DFT results

[r2SCAN+rVV10] bare TiN(100), H2 adsorbed on a full inhibitor layer of 1,3-dimethylimidazol-2-ylidene (bound by IMe → C5H7N2* + ½ H2; 3.4 per nm²), 1.78 nm² cell (remark: this method missed its lab check on layers' densities and losses): molecular adsorption energy (negative if bound) = -0.08 eV
[transition-state theory on ωB97M-V//r2SCAN+rVV10] a-HfO2 slab with 6.7 surface OH per nm², reaction O-H* + Y(MeCp)3 → O-Y(MeCp)2* + MeCpH (Y(MeCp)3 = tris(methylcyclopentadienyl)yttrium) at a full inhibitor layer of butanethiol (bound by BuSH + OH* → C4H9S* + H2O; 3.3 per nm²), less one molecule per cell,, 1.19 nm² periodic slab, gas held at 10 Pa (remark: not checked against measurements; an unconfirmed saddle; one patch of a glass that a learned potential made; with estimated vibrations): Arrhenius activation energy of the reaction from the adsorbed state (250 °C) = 0.98 eV, log10 of the rate constant of the reaction from the adsorbed state in s⁻¹ (250 °C) = 3.6, log10 of the reverse rate constant in s⁻¹ (250 °C) = 6.3, log10 of the reaction probability per collision (250 °C) = -0.6
[rev-vdW-DF2//r2SCAN+rVV10] bare Mo(110) surface, MoCl5 adsorbed on a full inhibitor layer of (dimethylamino)dimethyl(3,3,3-trifluoropropyl)silane (bound by SiMe2(C2H4CF3)(NMe2) → SiC7H15NF3* + ½ H2; 2.0 per nm²), less one molecule per cell,, A = 1.54 nm² per cell (remark: not checked against measurements; its electronic state is in doubt): molecular adsorption energy (negative if bound) = -6.33 eV
[transition-state theory on r2SCAN+rVV10] NH2/NH-terminated amorphous Si3N4 (4.3 NH2/nm², 4.3 NH/nm²), reaction [C9H21NO3Si]H* + HfCl4 → [C9H21NO3Si]HfCl3* + HCl at a full inhibitor layer of (3-aminopropyl)triethoxysilane (bound by APTES → SiC9H22NO3* + H*; 1.7 per nm²), 1.16 nm² periodic slab, gas held at 10 Pa (remark: not checked against measurements; from a constrained structure, not a true saddle; its edge-sharing tetrahedra may be unusually reactive; one patch of a glass that a learned potential made; the products lie above the transition state; the reference layer relaxed to a lower form; the slab has a lower form; with estimated vibrations): log10 of the net rate per site in s⁻¹, ignoring competing reactions (150 °C) = -7.8, log10 of the net rate per site in s⁻¹, ignoring competing reactions (250 °C) = -3.6, log10 of the net rate per site in s⁻¹, ignoring competing reactions (350 °C) = -0.8